Simulation summary

gas-phase protolysis Rh(acac)3 + HI → Rh(acac)2I + Hacac, Hacac: acetylacetone (enol), acac: acetylacetonate by transition-state theory with Eckart tunneling on PW6B95-D3(BJ)//ωB97X-D3(BJ) (remark: the same calculation in ωB97M-V missed its lab check on rates) => log₁₀ of the rate coefficient in cm³ molecule⁻¹ s⁻¹ at 100 °C in the high-pressure limit -23.5, log₁₀ of the rate coefficient in cm³ molecule⁻¹ s⁻¹ at 200 °C in the high-pressure limit -21.4, log₁₀ of the rate coefficient in cm³ molecule⁻¹ s⁻¹ at 300 °C in the high-pressure limit -19.9, log₁₀ of the rate coefficient in cm³ molecule⁻¹ s⁻¹ at 400 °C in the high-pressure limit -18.9
gas-phase abstraction Ru(C6H6)(chd) + H → Ru(cyclo[CH2CHCHCHCHCH])(C6H6) + H2, chd: 1,3-cyclohexadiene by transition-state theory with Eckart tunneling on r2SCAN-D4//ωB97X-D3(BJ) (remark: not checked against measurements) => log₁₀ of the rate coefficient in cm³ molecule⁻¹ s⁻¹ at 100 °C in the high-pressure limit -9.6, log₁₀ of the rate coefficient in cm³ molecule⁻¹ s⁻¹ at 200 °C in the high-pressure limit -9.9, log₁₀ of the rate coefficient in cm³ molecule⁻¹ s⁻¹ at 300 °C in the high-pressure limit -10.0, log₁₀ of the rate coefficient in cm³ molecule⁻¹ s⁻¹ at 400 °C in the high-pressure limit -10.1
gas-phase reaction WCl5 + HOSiH2OSiH2OH → W(OSiH2OSiH2OH)Cl4 + HCl, second reactant: a molecular model of a pair of neighbouring silanols; surface modeled: silica by transition-state theory with Eckart tunneling on PW6B95-D3(BJ)//ωB97X-D3(BJ) (remark: not checked against measurements; a proton relay through the neighboring OH wasn't searched, and can be far lower; overstated, as the saddle lies below the reactants; strong spin-orbit coupling is left out) => log₁₀ of the rate coefficient in cm³ molecule⁻¹ s⁻¹ at 100 °C in the high-pressure limit -13.9, log₁₀ of the rate coefficient in cm³ molecule⁻¹ s⁻¹ at 200 °C in the high-pressure limit -14.4, log₁₀ of the rate coefficient in cm³ molecule⁻¹ s⁻¹ at 300 °C in the high-pressure limit -14.6, log₁₀ of the rate coefficient in cm³ molecule⁻¹ s⁻¹ at 400 °C in the high-pressure limit -14.8
homogeneous gas-phase silylation step GeH4 + SiH4 → GeH3SiH3 + H2 by transition-state theory with Eckart tunneling on CCSD(T)//ωB97X-D3(BJ) (remark: not checked against measurements; its basis overbinds saddles with such heavy atoms, so the barrier is probably too low) => log₁₀ of the rate coefficient in cm³ molecule⁻¹ s⁻¹ at 100 °C in the high-pressure limit -52.4, log₁₀ of the rate coefficient in cm³ molecule⁻¹ s⁻¹ at 200 °C in the high-pressure limit -44.0, log₁₀ of the rate coefficient in cm³ molecule⁻¹ s⁻¹ at 300 °C in the high-pressure limit -38.3, log₁₀ of the rate coefficient in cm³ molecule⁻¹ s⁻¹ at 400 °C in the high-pressure limit -34.2
the gas-phase reaction Al(CH3)3 + cyclo[NHSiH2NHSiH2] → Al(NHSiH2NHSiH2CH3)(CH3)2, second reactant: a molecular model of a silazane ring of two Si; surface modeled: silicon nitride by transition-state theory with Eckart tunneling on CCSD(T)//ωB97X-D3(BJ) (remark: not checked against measurements; a structure keeps a stray imaginary mode; overstated, as the saddle lies below the reactants) => log₁₀ of the rate coefficient in cm³ molecule⁻¹ s⁻¹ at 100 °C in the high-pressure limit -12.7, log₁₀ of the rate coefficient in cm³ molecule⁻¹ s⁻¹ at 200 °C in the high-pressure limit -13.3, log₁₀ of the rate coefficient in cm³ molecule⁻¹ s⁻¹ at 300 °C in the high-pressure limit -13.6, log₁₀ of the rate coefficient in cm³ molecule⁻¹ s⁻¹ at 400 °C in the high-pressure limit -13.8
gas-phase reaction HfCpCl3 + Si(CH3)(OSiH3)3 → Hf(CH3)Cl3 + Si(OSiH3)3(cyclo[CHCHCHCHCH]), second reactant: a molecular model of a methyl; surface modeled: a low-k organosilicate by transition-state theory with Eckart tunneling on ωB97M-V//ωB97X-D3(BJ) (remark: not checked against measurements; another of the model's groups binds in the highest saddle, which may lie too low; part of the path wasn't followed, so the barrier may be higher) => log₁₀ of the rate coefficient in cm³ molecule⁻¹ s⁻¹ at 100 °C in the high-pressure limit -50.3, log₁₀ of the rate coefficient in cm³ molecule⁻¹ s⁻¹ at 200 °C in the high-pressure limit -43.4, log₁₀ of the rate coefficient in cm³ molecule⁻¹ s⁻¹ at 300 °C in the high-pressure limit -38.9, log₁₀ of the rate coefficient in cm³ molecule⁻¹ s⁻¹ at 400 °C in the high-pressure limit -35.7
ligand redistribution MoOCl4(g) + Si2H6(g) → MoH(O)Cl3(g) + SiH3SiH2Cl(g) by transition-state theory with Eckart tunneling on PBE0-D3(BJ)//ωB97X-D3(BJ) (remark: not checked against measurements; part of the path wasn't followed, so the barrier may be higher) => log₁₀ of the rate coefficient in cm³ molecule⁻¹ s⁻¹ at 100 °C in the high-pressure limit -23.9, log₁₀ of the rate coefficient in cm³ molecule⁻¹ s⁻¹ at 200 °C in the high-pressure limit -21.9, log₁₀ of the rate coefficient in cm³ molecule⁻¹ s⁻¹ at 300 °C in the high-pressure limit -20.6, log₁₀ of the rate coefficient in cm³ molecule⁻¹ s⁻¹ at 400 °C in the high-pressure limit -19.6
the gas-phase oxidative addition Ir(CH2CHCH2)(CO)2 + NH3 → IrH(CH2CHCH2)(NH2)(CO)2 by transition-state theory with Eckart tunneling on CCSD(T)//ωB97X-D3(BJ) (remark: the same calculation in ωB97M-V missed its lab check on rates; may be far slower at low pressure; its basis overbinds saddles with such heavy atoms, so the barrier is probably too low) => log₁₀ of the rate coefficient in cm³ molecule⁻¹ s⁻¹ at 100 °C in the high-pressure limit -32.2, log₁₀ of the rate coefficient in cm³ molecule⁻¹ s⁻¹ at 200 °C in the high-pressure limit -28.3, log₁₀ of the rate coefficient in cm³ molecule⁻¹ s⁻¹ at 300 °C in the high-pressure limit -25.7, log₁₀ of the rate coefficient in cm³ molecule⁻¹ s⁻¹ at 400 °C in the high-pressure limit -23.8